Simulation summary

We ran r2SCAN ΔSCF on r2SCAN+rVV10 geometries on an N atom (in C6H18N3Si; bonded to 2 C and Si; accepting an H bond from O) of the adsorbed product of the step O-H* + SiH(NMe2)3 → O-Si(NMe2)3* + H2 on α-cristobalite SiO2(101) slab with single (Q3) silanols at a coverage of 4.9 nm⁻² (adsorbed at a surface density of 0.61 × 10¹⁴ per cm²) (remark: not checked against measurements; the product may have lower forms) and found that its N 1s binding energy shift with respect to N bound to 2 C and one Si in gaseous tris(dimethylamino)silane is 0.58 eV, its N 1s core-electron binding-energy shift excluding final-state relaxation, relative to N coordinated by 2 C and Si in gas-phase SiH(NMe₂)₃ is 1.28 eV and its final-state (screening) part of the N 1s shift (relative to N bonded to 2 C and Si in gaseous SiH(NMe2)3) is -0.70 eV.
When an oxidative-addition intermediate in the homogeneous gas reaction between Ru(C6H6) and H2 that produces RuH2(C6H6) (triplet spin state, new bonds formed and old bonds not yet broken) is calculated with ωB97X-D3(BJ) (ωB97X-V for some structures), the ΔS(298 K, 1 bar) relative to separated reactants is -85.9 J/(mol K).
We ran PBEsol on diffusion of the Al vacancy in bulk CsCl-type RuAl (remark: not checked against measurements; not relaxed in its magnetic state) and found that its migration barrier E_m is 2.68 eV.
When Mg(Si) in beta-trisilicon tetranitride (charge -1, spin 1/2, about Cs symmetry, nucleus: Si with 4 N at 1.73 to 1.74 Å, 3.34 Å from the atom with the most spin, mean of 4 alike) is calculated with DD-PBE0 on HSE06 geometries, the Voronoi spin population of the atom is 0.000 electrons.